Computed values

Within r2SCAN meta-GGA, the recoil ejection of Cl from the surface of Cl-substituted H:Si(100)-(2×1) (5.1 Cl/nm² replacing H, originally one H per dimer atom) (topmost Cl, bonded to 1 surface Si atom, initial velocity along the outward normal, 1.18 nm² supercell, T = 0 K) is found to have an initial length of the Cl–Si bond to the surface of 2.06 angstrom and a Bader charge on the kicked Cl atom before the kick of -0.74 e.